DFT results

1. TiNb4V3O10 in C2/c, (100) surface: r²SCAN+U surface energy γ 2.0 J/m^2
2. FeCoNi2 in P4/mmm, (101) surface: DFT (r2SCAN) work function Φ 4.6 eV